am-InGaZnO4, O atom (bonded to 3 In and 1 Ga; 2.89 Å from the defect) at an O vacancy holding one H (charge +1; as H on metal; the missing O was bonded to 1 In and 3 Ga; nearest metals Ga at 2.0 Å, Ga at 2.3 Å, Ga at 2.4 Å, In at 2.5 Å and Ga at 3.7 Å) by HSE06 on r2SCAN geometries (remark: such values missed their lab check; a learned potential made the glass; the sign means little, as η is near 1) => ¹⁷O C_Q 2.83 MHz